- FePtPd$_{2}$Ni$_{4}$ (No. 99): r2SCAN volume 12.5 Å³ per atom